With transition-state theory on HSE06-D3(BJ)//r2SCAN+rVV10, we obtain for the reaction Ge2H6(g) + H* → GeH3* + GeH4(g) (exchange with a surface group; the molecule's Ge atom gives one of its own H atoms to the leaving group, and takes the surface's) at a surface Ge atom on H-covered Ge(111) (1.25 nm² cell) (remark: not checked against measurements) a log10 of the rate in s⁻¹ per unoccupied site for gas-phase reactant at 1 Torr crossing the barrier at 300 °C of -7.5, a log10 of the rate in s⁻¹ per unoccupied site for gas-phase reactant at 1 Torr crossing the barrier at 400 °C of -5.9, a log10 of the rate in s⁻¹ per unoccupied site for gas-phase reactant at 1 Torr crossing the barrier at 500 °C of -4.7, a log10 of the rate constant in s⁻¹ from the adsorbed state at 300 °C of 0.1, a log10 of the rate constant in s⁻¹ from the adsorbed state at 400 °C of 2.0 and a log10 of the rate constant in s⁻¹ from the adsorbed state at 500 °C of 3.5. With transition-state theory on r2SCAN+rVV10, we obtain for the etch step ClF3(g) → ClF2 (near the surface, with no covalent bond to it) + F (on 1 Se), where the ClF2 is held as an anion (ClF3 breaking its Cl-F bond) on monolayer MoSe2 (1.51 nm² cell) (remark: not checked against measurements) a log10 of the forward rate per vacant site (s⁻¹) from the gas at a reactant partial pressure of 1 Torr and 250 °C of 3.7, a log10 of the forward rate per vacant site (s⁻¹) from the gas at a reactant partial pressure of 1 Torr and 600 °C of 3.3, a log10 of the rate constant in s⁻¹ for reaction from the adsorbed state at 25 °C of 9.0, a log10 of the rate constant in s⁻¹ for reaction from the adsorbed state at 250 °C of 10.6 and a log10 of the rate constant in s⁻¹ for reaction from the adsorbed state at 600 °C of 11.5. With transition-state theory on rev-vdW-DF2//r2SCAN+rVV10, we obtain for the ligand transfer Cl* + SiI(CH3)3 → I* + SiCl(CH3)3, which hands I to a top Hf atom (originally bonded to 4 O and 3 Cl) on chlorinated m-HfO2(-111) with 9.2 Cl/nm² (1.31 nm² cell) (remark: r2SCAN+rVV10 missed its lab check on barriers; a lower path may exist; includes the strain of a crowded layer) a base-10 logarithm of the forward rate per unoccupied site in s⁻¹, from the gas at 1 Torr, 150 °C of -20.1, a base-10 logarithm of the forward rate per unoccupied site in s⁻¹, from the gas at 1 Torr, 250 °C of -16.2, a base-10 logarithm of the forward rate per unoccupied site in s⁻¹, from the gas at 1 Torr, 350 °C of -13.5, a log10 of the rate constant (s⁻¹) from the adsorbed state at 150 °C of -11.8, a log10 of the rate constant (s⁻¹) from the adsorbed state at 250 °C of -7.2 and a log10 of the rate constant (s⁻¹) from the adsorbed state at 350 °C of -4.1. Calculations on the etch step *NH + HF(g) → F (on 1 Ga) + *NH-H (HF splitting its H-F bond) on GaN(10-10), with one OH on each top Ga and one H on each top N (0.99 nm² cell) with transition-state theory on rev-vdW-DF2//r2SCAN+rVV10 (remark: not checked against measurements) yield a log10 of the forward rate per vacant site (s⁻¹) from the gas at a reactant partial pressure of 1 Torr and 250 °C of -7.2, a log10 of the forward rate per vacant site (s⁻¹) from the gas at a reactant partial pressure of 1 Torr and 600 °C of -3.3, a log10 of the rate constant in s⁻¹ for reaction from the adsorbed state at 25 °C of -16.8, a log10 of the rate constant in s⁻¹ for reaction from the adsorbed state at 250 °C of -4.2 and a log10 of the rate constant in s⁻¹ for reaction from the adsorbed state at 600 °C of 2.6. Calculations on the reaction O-WF5* + MeNH2 → O-WF4(NHMe)* + HF (co-reactant's ligand exchange; following O-H* + WF6 → O-WF5* + HF; the grafted W is bonded to one O of the surface) on α-cristobalite SiO2(101) slab with 4.9 single Si–OH groups per square nanometer of surface (1.63 nm² cell) with transition-state theory on rev-vdW-DF2//r2SCAN+rVV10 (remark: r2SCAN+rVV10 missed its lab check on barriers; a higher saddle may lie on the way) yield a log10 of the gas-surface reaction rate per available site (s⁻¹) at a reactant partial pressure of 1 Torr and 100 °C of -0.2, a log10 of the gas-surface reaction rate per available site (s⁻¹) at a reactant partial pressure of 1 Torr and 200 °C of 0.0, a log10 of the gas-surface reaction rate per available site (s⁻¹) at a reactant partial pressure of 1 Torr and 300 °C of 0.2, a log10 of the gas-surface reaction rate per available site (s⁻¹) at a reactant partial pressure of 1 Torr and 400 °C of 0.4, a log10 of the rate constant (s⁻¹) for reaction from the adsorbed state at 100 °C of 2.0 and a log10 of the rate constant (s⁻¹) for reaction from the adsorbed state at 200 °C of 4.6. With transition-state theory on HSE06-D3(BJ)//r2SCAN+rVV10, we obtain for the reaction O-AlEt2* + O3 → O-AlEt(CH2CH2-OOOH)* (oxidant's insertion; following O-H* + AlEt3 → O-AlEt2* + C2H6; the grafted Al is bonded to one O and one OH of the surface) on OH-terminated α-Al2O3(0001) with a bridging-OH coverage of 15.3 per nm² (1.37 nm² cell) (remark: not checked against measurements; a barrierless path may exist; a lower path may exist; one determinant describes ozone poorly) a log10 of the rate in s⁻¹ per unoccupied site for gas-phase reactant at 1 Torr crossing the barrier at 100 °C of 3.4, a log10 of the rate in s⁻¹ per unoccupied site for gas-phase reactant at 1 Torr crossing the barrier at 200 °C of 3.1, a log10 of the rate in s⁻¹ per unoccupied site for gas-phase reactant at 1 Torr crossing the barrier at 300 °C of 2.9 and a log10 of the rate in s⁻¹ per unoccupied site for gas-phase reactant at 1 Torr crossing the barrier at 400 °C of 2.8. Calculations on the ligand transfer F* + TiCl4 → Cl* + TiFCl3, which hands Cl to a top Zr atom (originally bonded to 6 F; already with 2 Cl in place of as many F) on β-ZrF4(100) (1.54 nm² cell) with transition-state theory on ωB97M-V//r2SCAN+rVV10 (remark: r2SCAN+rVV10 missed its lab check on barriers; a higher saddle may lie on the way; other bonds change too; the barrier may be largely the molecule's release from another site; the products lie above the transition state; the saddle may be that of another motion) yield a base-10 logarithm of the forward rate per unoccupied site in s⁻¹, from the gas at 1 Torr, 250 °C of 4.2, a base-10 logarithm of the forward rate per unoccupied site in s⁻¹, from the gas at 1 Torr, 350 °C of 3.5, a log10 of the rate constant (s⁻¹) from the adsorbed state at 150 °C of 8.7, a log10 of the rate constant (s⁻¹) from the adsorbed state at 250 °C of 9.3 and a log10 of the rate constant (s⁻¹) from the adsorbed state at 350 °C of 9.8. Calculations on the etch step (*Ge)2(*SiH)Ge• + CH2F2(g) → (*Ge)2(*SiH)GeF + CH2F(g) (the dangling bond taking F from CH2F2) on H-terminated Si0.5Ge0.5(100)-(2×1) with one H per dimer atom (1.22 nm² cell) with transition-state theory on RPBE//r2SCAN+rVV10 (remark: r2SCAN+rVV10 missed its lab check on barriers; one random arrangement of the alloy; semilocal DFT tends to lower or remove radicals' barriers) yield a log10 of the forward rate per vacant site (s⁻¹) from the gas at a reactant partial pressure of 1 Torr and 25 °C of -16.6, a log10 of the forward rate per vacant site (s⁻¹) from the gas at a reactant partial pressure of 1 Torr and 250 °C of -8.1 and a log10 of the forward rate per vacant site (s⁻¹) from the gas at a reactant partial pressure of 1 Torr and 600 °C of -3.2. With transition-state theory on ωB97M-V//r2SCAN+rVV10, we obtain for the reaction O-SnI3* + H2O → O-SnI2(OH)* + HI (co-reactant's ligand exchange; following O-H* + SnI4 → O-SnI3* + HI; the grafted Sn is bonded to two O of the surface; one surface proton has also moved) on hexagonal wurtzite ZnO(0001) surface hydroxylated with 5.6 bridge-bonded OH per nm² (1.08 nm² cell) (remark: r2SCAN+rVV10 missed its lab check on barriers; other bonds change too; the barrier may be largely the molecule's release from another site; the polar slab has an unscreened field; the saddle may be that of another motion) a log10 of the rate in s⁻¹ per unoccupied site for gas-phase reactant at 1 Torr crossing the barrier at 300 °C of -11.1, a log10 of the rate in s⁻¹ per unoccupied site for gas-phase reactant at 1 Torr crossing the barrier at 400 °C of -9.1, a log10 of the rate constant in s⁻¹ from the adsorbed state at 100 °C of -23.7, a log10 of the rate constant in s⁻¹ from the adsorbed state at 200 °C of -15.9, a log10 of the rate constant in s⁻¹ from the adsorbed state at 300 °C of -10.7 and a log10 of the rate constant in s⁻¹ from the adsorbed state at 400 °C of -7.1. With transition-state theory on HSE06-D3(BJ)//r2SCAN+rVV10, we obtain for the reaction O-H* + InMe3 → O-InMe2* + CH4 (first ligand exchange) on hydroxylated monoclinic ZrO2 (-111) with terminal OH, bridging OH and H2O densities of 2.3, 2.3 and 2.3 nm⁻² respectively (1.33 nm² cell) (remark: r2SCAN+rVV10 missed its lab check on barriers) a log10 of the rate in s⁻¹ per unoccupied site for gas-phase reactant at 1 Torr crossing the barrier at 300 °C of 3.8 and a log10 of the rate in s⁻¹ per unoccupied site for gas-phase reactant at 1 Torr crossing the barrier at 400 °C of 3.2. With transition-state theory on RPBE//r2SCAN+rVV10, we obtain for the reaction O-Ta(NMe2)4* + H2O → O-Ta(NMe2)3(OH)* + HNMe2 (co-reactant's ligand exchange; following O-H* + Ta(NMe2)5 → O-Ta(NMe2)4* + HNMe2; the grafted Ta is bonded to one O and one OH of the surface) on non-crystalline Ta2O5 with 4.7 surface OH per nm² (1.27 nm² cell) (remark: r2SCAN+rVV10 missed its lab check on barriers; a barrierless path may exist; one patch of a glass that a learned potential made) a log10 of the rate in s⁻¹ per unoccupied site for gas-phase reactant at 1 Torr crossing the barrier at 100 °C of -5.9, a log10 of the rate in s⁻¹ per unoccupied site for gas-phase reactant at 1 Torr crossing the barrier at 200 °C of -4.3, a log10 of the rate in s⁻¹ per unoccupied site for gas-phase reactant at 1 Torr crossing the barrier at 300 °C of -3.3 and a log10 of the rate in s⁻¹ per unoccupied site for gas-phase reactant at 1 Torr crossing the barrier at 400 °C of -2.5. Calculations on the reaction O-H* + GaI3 → O-GaI2* + HI (first ligand exchange) on hydroxylated β-Ga2O3(010), with 5.8 terminal OH and 5.8 bridging OH per nm² (1.37 nm² cell) with transition-state theory on r2SCAN+rVV10 (remark: this method missed its lab check on barriers; a lower path may exist) yield a log10 of the rate in s⁻¹ per unoccupied site for gas-phase reactant at 1 Torr crossing the barrier at 400 °C of 1.8, a log10 of the rate constant in s⁻¹ from the adsorbed state at 100 °C of -6.5, a log10 of the rate constant in s⁻¹ from the adsorbed state at 200 °C of -2.5, a log10 of the rate constant in s⁻¹ from the adsorbed state at 300 °C of 0.1 and a log10 of the rate constant in s⁻¹ from the adsorbed state at 400 °C of 2.0.